Calculated properties

Within r²SCAN+rVV10, a 2-atom Co cluster on Si(100)-(2×1), with one Cl on each dimer atom (lowest form found, including any reaction with the surface) (remark: an atom lies within the surface; the lowest form lies wholly beneath the top layer; it reacts with the surface, and a lower structure may well be missing) is found to have a minimum Co–Co distance within the cluster of 2.44 Å, a nearest-neighbor distance to a surface Si atom of 2.18 Å, a cluster net charge from Bader analysis of -0.97 e, a net Hirshfeld spin moment of the cluster of 1.4 μ_B and a cluster/support interaction energy with the isolated cluster kept at its adsorbed geometry (positive for attraction) of 5.74 eV.